Computed values

interface between SiO2 and Si(001), Si dangling bond (backed by three Si, a model of the Pb1 centre) with added SH near the interface, at a depth of 0.7 Å in the Si from interface 2 by HSE06 (remark: one site in one model; the site was built around H, so may be tight; a lower structure may be missing; not checked against measurements) => free-radical SH binding energy (positive for binding), total charge 0 unchanged 2.68 eV, binding energy (positive if bound) relative to a free SH radical (Fermi level at the VBM of Si) 2.68 eV, binding energy (positive if bound) relative to a free SH radical (Fermi level at mid-gap of Si) 2.68 eV, binding energy (positive if bound) relative to a free SH radical (Fermi level at the CBM of Si) 2.51 eV